Simulation summary

[PBE0-D3(BJ)//ωB97X-D3(BJ)] process AsI2(g) + e⁻ → AsI(g) + I⁺(g) + 2e⁻ (remark: not checked against measurements): 0 K thermochemical threshold energy = 12.43 eV
[r2SCAN meta-GGA] added fluorine atom in amorphous W2N, mean of the values at each cell's most stable position (remark: a most stable site has a host atom moved to another place, and a lower one may have been missed; a learned potential made the glass): distance from F to the nearest host atom = 2.17 Å, coordination number of F = 5